DFT results

formula  symmetry  method  mean bond length between the Cd site and its 5 nearest neighbours [Å]
cadmium tin oxide CdSn3O4  Cm  rev-vdW-DF2  2.429